First-principles data

When neutral B at an interstitial site in Pd5HgAs [#123] (relative to the pure elements, supercell of 28 atoms) is calculated with TM (remark: doubtful: it includes the strain energy of another functional's geometry), the formation energy is 0.5 eV.